[rev-vdW-DF2] formation of MoN* and HI* from Mo(HI)N* on the Mo/N-terminated (001) facet of β-phase Mo₂N: Mo-I bond length in the transition state (breaking bond) = 3.29 Å, TS imaginary mode frequency with a frozen slab (absolute value) = 48 cm⁻¹, net adsorbate charge at the transition state from Bader analysis = -0.65 e, zero-point energy correction to the forward activation energy = -0.03 eV